Simulation summary

We ran DFT-r2SCAN on Mg-Zr codoped zincblende GaN with 25% and 25% of the cations replaced, respectively (0 GPa, Ga$_{24}$Mg$_{12}$Zr$_{12}$N$_{48}$ quasirandom supercell, single configuration) (remark: not checked against measurements) and found that its unit-cell parameter a is 4.676 Å.

We ran r²SCAN+rVV10 on Lu-doped layered hexagonal Al$_{0.83}$Sc$_{0.17}$N (8.33% of cation sites, layers held flat) (0 GPa, Al$_{36}$Sc$_8$Lu$_4$N$_{48}$ quasirandom supercell, single configuration) (remark: not checked against measurements) and found that its unit-cell parameter a is 3.408 Å and its unit-cell parameter c is 4.290 Å.

When W-doped anatase TiO$_2$ (2 W on Ti sites and 1 Ti vacancy per 8 formula units) (energetically preferred among sampled configurations, mechanically free, P2 structure, axes a ≤ b of the anatase parent cell) is calculated with DFT-PBEsol (remark: not checked against measurements), the cell parameter a is 3.824 Å, the lattice parameter b is 3.824 Å, the c-axis length is 9.379 Å, the V/f.u. is 34.28 Å3 and the max. cell-angle deviation from 90° is 0.8 degrees.

We ran DFT (LDA) on rock salt GaN with Ge on 18.8% of the cation sites and compensating vacancies on 6.25% of the cation sites (stress-free, one quasi-random Ga36Ge9N48 cell) (remark: not checked against measurements) and found that its unit-cell parameter a is 4.177 Å.

We ran DFT-r2SCAN on polar o-ZrO$_2$ with 3.12% of the cations replaced by Zn and 1.56% of the O sites left vacant as compensation ((001) film, -2% biaxial strain, one Zr$_{31}$ZnO$_{63}$ SQS) (remark: not checked against measurements) and found that its unit-cell parameter a is 5.174 Å, its lattice constant b is 4.968 Å and its unit-cell parameter c is 5.175 Å.

We ran r²SCAN+rVV10 on layered hexagonal (held flat) AlN with Be on 12.5% of the cation sites and compensating vacancies on 4.17% of the N sites (stress-free, one quasi-random Al42Be6N46 cell) (remark: not checked against measurements) and found that its unit-cell parameter a is 3.273 Å and its unit-cell parameter c is 4.110 Å.

We ran DFT-r2SCAN on wurtzite Al0.67Sc0.33N with La on 8.33% of the cation sites ((0001) film at -3% biaxial strain, one quasi-random Al28Sc16La4N48 cell) (remark: not checked against measurements) and found that its unit-cell parameter a is 3.234 Å and its unit-cell parameter c is 5.274 Å.

We ran DFT-r2SCAN on Pca2_1 ZrO$_2$ with 12.5 cat.% La clustered on adjacent cation sites and compensating V_O on 3.12% of O sites (unstrained Zr$_{28}$La$_4$O$_{62}$ supercell) (remark: not checked against measurements; the polar phase is strongly distorted) and found that its unit-cell parameter a is 5.319 Å, its lattice constant b is 5.147 Å and its unit-cell parameter c is 5.197 Å.

We ran DFT-r2SCAN on Zn/V co-doped rocksalt AlN with 4.17% Zn and 2.08% V on the cation sites (0 GPa, Al$_{45}$Zn$_2$VN$_{48}$ quasirandom supercell, single configuration) (remark: not checked against measurements) and found that its unit-cell parameter a is 4.055 Å.

When zinc- and tin-codoped wurtzite GaN, with 4.17% and 4.17% of cation sites occupied, respectively (0 GPa, Ga$_{44}$Zn$_2$Sn$_2$N$_{48}$ quasirandom supercell, single configuration) is calculated with r²SCAN+rVV10 (remark: not checked against measurements), the unit-cell parameter a is 3.193 Å and the unit-cell parameter c is 5.198 Å.

We ran DFT-PBEsol on BaCd intermetallic (Pm$\bar{3}$m, cubic) and found that its a-axis lattice constant is 4.149 Å. In the lab, it shows a = 4.215 Å (bcc).

We ran DFT-PBEsol on (Be, Sn) co-doped layered hexagonal GaN with 16.7% Be and 16.7% Sn on the cation sites, layers held flat (0 GPa, Ga$_{32}$Be$_8$Sn$_8$N$_{48}$ quasirandom supercell, single configuration) (remark: not checked against measurements) and found that its unit-cell parameter a is 3.276 Å and its unit-cell parameter c is 4.887 Å.

We ran r²SCAN+rVV10 on perovskite SrTiO$_3$ with 1 Sr replaced by La and 1 Ti by Al in a supercell of 4 formula units (lowest-energy ordering found, film strained -1% biaxially in the (001) plane, symmetry P2, pseudocubic axes chosen so that a ≤ b) (remark: not checked against measurements; for one orientation of the dopants) and found that its cell parameter a is 3.827 Å, its lattice parameter b is 3.827 Å, its c-axis length is 3.911 Å, its V/f.u. is 57.27 Å3 and its average cation–anion–cation bond angle between linked octahedra is 171.9 degrees.

We ran DFT-r2SCAN on ZnO (wurtzite), Be content 25% of cation sites ((0001) film, +1% biaxial strain, one Zn$_{36}$Be$_{12}$O$_{48}$ SQS) (remark: not checked against measurements) and found that its unit-cell parameter a is 3.128 Å and its unit-cell parameter c is 4.944 Å.

We ran r²SCAN+rVV10 on polar o-ZrO$_2$ with 6.25% of the cations replaced by Al and 1.56% of the O sites left vacant as compensation ((111) film, 0% biaxial strain, one Zr$_{30}$Al$_2$O$_{63}$ SQS) (remark: not checked against measurements) and found that its unit-cell parameter a is 5.264 Å, its lattice constant b is 5.045 Å and its unit-cell parameter c is 5.059 Å.

We ran r²SCAN+rVV10 on Al-doped rutile TiO$_2$ with 4 Al replacing Ti and 2 O vacancies per 16 formula units (lowest-energy configuration found, zero stress, space group C2/m, axes of the ideal rutile cell with a ≤ b) (remark: not checked against measurements) and found that its cell parameter a is 4.544 Å, its lattice parameter b is 4.561 Å, its c-axis length is 2.931 Å, its V/f.u. is 30.33 Å3 and its max. cell-angle deviation from 90° is 2.8 degrees.